Co1 Ir1 Sb2 in No. 164 / r2SCAN meta-GGA / d_NN(Co–Sb): 2.61 Å / d_NN(Co–Ir): 2.67 Å
C16H17NO2S in P21 / r²SCAN+rVV10 / average C Bader charge: -0.01 e / average H Bader charge: 0.06 e / average O Bader charge: -1.38 e / average N Bader charge: -1.19 e / average S Bader charge: 3.06 e
Cu1 In1 Ni2 in No. 139 / r2SCAN meta-GGA / ΔE_f: -0.07 eV per atom
Sn(CH3)2(SCN)2 in No. 59 / r²SCAN+rVV10 / energy above the hull (EAH): 285 meV per atom / cohesive energy of the solid: 4.28 eV per atom / density: 2.18 g/cm^3 / SOC-corrected formation energy: -0.013 eV per atom
Fe1 O12 P4 in No. 62 / r²SCAN+U / energy above the hull (EAH): 88 meV per atom / density: 2.86 g/cm^3
Li1 Rb2 Te2 Tl1 in No. 72 / r²SCAN+rVV10 shifted to the HSE06 gap / calculated absorption onset relative to the band gap: 0.47 eV / direct optical absorption onset E_onset at 10 μm⁻¹: 2.49 eV / 589 nm absorption coefficient due to k-conserving transitions: 0.42 per μm / ideal solar cell efficiency for a 0.5 μm thick absorber with direct absorption only: 16.7 %
Ba1 O4 Sr1 Tc1 in No. 107 / r2SCAN meta-GGA / E(VB) − E(VB−1) in the spin channel of the valence-band maximum: 0.33 eV
Pt1 V1 in No. 123 / r2SCAN meta-GGA / logarithmic volume derivative of the magnetic moment: 4.72 / bulk modulus under hydrostatic loading: 220 GPa
As1 F6 K2 Tl1 in No. 1 / r2SCAN meta-GGA / ΔE_f: -2.47 eV per atom
Hf1 In2 in No. 63 / r2SCAN meta-GGA / atomic volume: 22.2 Å³ per atom
Cu3 Fe2 O18 Se6 in No. 14 / r²SCAN+U / bulk modulus: 57 GPa
AuSb2As in Pmm2 / r2SCAN meta-GGA / average Au Bader charge: -0.54 e / average Sb Bader charge: 0.51 e / average As Bader charge: -0.48 e
B4 Hf1 Ta1 in No. 191 / r2SCAN meta-GGA / electric field gradient (EFG) V_zz at hafnium nuclei: 12.3 ×10²¹ V/m² / EFG asymmetry parameter η at the Hf site: 0.00 / unsigned quadrupole coupling constant (QCC) of Hf: 999 MHz / highest NQR transition frequency for Hf: 214 MHz / electric field gradient (EFG) V_zz at tantalum nuclei: 5.03 ×10²¹ V/m² / EFG asymmetry parameter η at the Ta site: 0.00
Co8 Fe1 Sc3 in No. 160 / r2SCAN meta-GGA / average Sc Bader charge: 1.49 e / average Fe Bader charge: 0.17 e / average Co Bader charge: -0.58 e
Ba5 O6 Y1 in No. 12 / r2SCAN meta-GGA / second-order elastic constant C46: 0.6 GPa
C1 Ce2 Cl1 N3 in No. 65 / r2SCAN meta-GGA / magnetization: 0.19 T